Computed values

Formula & Space group & System & Method & Remark & Result \\
\hline
2×1-reconstructed clean Si(001) & - & reaction Si2H6(g) → Si2H5* + H* (dissociative adsorption; Si2H5 goes to the Sb atom and H to the Si atom) at the two atoms of one dimer (bare Si and bare Sb), 2.36 nm² supercell & HSE06-D3(BJ)//r²SCAN+rVV10 & r2SCAN+rVV10 missed its lab check on barriers; the saddle covers only part of the step & activation barrier from the adsorbed state 0.40 eV; transition-state energy relative to the separated reactants -0.43 eV \\
Ta_Ni in δ-Ni₂Si(100) (Ni-terminated, 0.7 Å below the surface) & - & lattice parameters b < a < c & rev-vdW-DF2 & a host atom moved far off its site & height h of Ta above the top atoms of the bare surface -0.69 Å; off-site relaxation distance of tantalum 0.59 Å; nearest Ta–Ni separation 2.40 Å; nearest Ta–Si separation 2.54 Å; net Bader charge of Ta 1.05 e; largest host-lattice atomic displacement u_max 1.31 Å \\
InGaZnO₄ in the amorphous state & - & O atom (bonded to 3 In and 1 Ga; to 3 In without the defect; 2.81 Å from the defect) at interstitial H (charge +1; as a hydroxyl; nearest metals In at 2.5 Å, In at 2.7 Å, In at 2.7 Å, Ga at 2.7 Å and Ga at 2.8 Å) & LAK on r²SCAN geometries & such values missed their lab check; a learned potential made the glass & ¹⁷O NMR quadrupolar coupling parameter C_Q 2.81 MHz \\
β-Si₃N₄(0001) with F and NH coverages of 6.0 and 6.0 nm⁻², respectively & - & ligand transfer F* + Sn(acac)2 → acac* + SnF(acac), which hands acac to a top Si atom (originally bonded to 3 N and 1 F), 1.50 nm² supercell & r²SCAN+rVV10 & not checked against measurements; the product has a lower form & reaction energy from the separated reactants to the separated products 0.82 eV; desorption energy of the product molecule 1.09 eV \\
N_O-H complex near the amorphous Al₂O₃/bixbyite In₂O₃(001) interface & - & 7.2 Å from interface 1, on the bixbyite In₂O₃ side & HISS & one site in one model; includes a wider rearrangement of the stack; the passivant doesn't stay bonded at the defect; not checked against measurements & energy gain on capture of a free H atom (positive if bound) without change of the charge state +3 3.75 eV \\
amorphous indium gallium zinc oxide with an atomic ratio of In:Ga:Zn = 2:3:1 & - & In atom (bonded to 6 O; 2.77 Å from the defect) at interstitial H (charge -1; as a hydroxyl; nearest metals Ga at 2.3 Å, Ga at 2.4 Å, Ga at 2.5 Å, In at 2.5 Å and In at 2.8 Å) & r2SCAN meta-GGA & not checked against measurements; a learned potential made the glass; it may ionize in a larger cell; metals trap two of the electrons, and in HSE06 such forms are almost never as stable as charge +1; without the cell's charged background, about 0.2 eV higher per unit of positive charge; with the core hole its sign may differ & In 1s XPS binding energy shift (initial-state approximation) referenced to the mean of all In sites in the defect-free film -0.12 eV; initial-state ΔBE(In 1s) vs. the same atom without the defect -0.06 eV \\
the gas-phase dissociation GeHF⁺ → GeH + F⁺ & - & - & ωB97M-V//ωB97X-D3(BJ) & not checked against measurements & dissociation energy D_0 12.97 eV \\
gaseous SnF2I & - & name: difluoroiodotin & binary-encounter-Bethe (BEB) theory on Hartree-Fock orbitals with an ωB97M-V threshold & not checked against measurements & electron-impact total ionization cross section (TICS) at 10 eV 0.0233 Å²; electron-impact total ionization cross section (TICS) at 12 eV 0.440 Å²; electron-impact total ionization cross section (TICS) at 15 eV 1.67 Å²; electron-impact total ionization cross section (TICS) at 20 eV 3.73 Å²; electron-impact total ionization cross section (TICS) at 30 eV 6.71 Å²; electron-impact total ionization cross section (TICS) at 50 eV 9.00 Å² \\
rutile-phase TiO₂ doped substitutionally with 1 Y in place of Ti and interstitially with 1 H per 16 formula units & - & lowest-energy config. found, stress σ = 0, s.g. P1 & GGA-PBEsol & not checked against measurements; the rutile cell can't hold a distortion that may lower it & lowest optical phonon frequency at q = 0 (49-atom cell, no non-analytic correction) 42 cm-1; maximum optical phonon frequency at Γ (49-atom cell, LO–TO splitting neglected) 3241 cm-1 \\
an O vacancy with added F near the interface of amorphous HfO2 on amorphous SiO2 & - & 0.3 Å into the amorphous HfO2 from interface 1 & TASK & one site in one model; a metastable level in HSE06; its depth differs with its charge; the same calculation in HSE06 missed its lab check & thermodynamic transition level ε(+1/0) relative to the valence band maximum of amorphous HfO₂ 4.58 eV \\
CuAl₂ & #140 & Pt atom occupying a Cu lattice site (Pt_Cu) & r²SCAN + defect scattering theory & not checked against measurements & direction-averaged residual resistivity per atomic percent in the dilute limit 2.22 μΩ cm per at.%; Δρ0,a/c in the dilute limit 2.24 μΩ cm per at.%; c-axis residual resistivity per atomic percent in the dilute limit 2.18 μΩ cm per at.% \\
isolated slab with 6 metal-atom layers built from bulk antipolar Pbca HfO₂ in the (100) orientation & - & indices referred to a 10.0 × 5.2 × 5.0 Å cell, in-plane lattice parameters optimized, as-cut areas used, clean surfaces & one-shot HSE06 on r²SCAN+rVV10 orbitals and geometries & not checked against measurements; the k-mesh can miss a band edge & E_vac − E_VBM averaged over both surfaces 8.24 eV; average electron affinity (EA) of the top and bottom surfaces 2.76 eV; theoretical energy band gap (counting any surface states) 5.47 eV \\